First-principles data

cubic Fe7Co (space group #229) | LAK | total magnetic moment per atom 2.65 μB per atom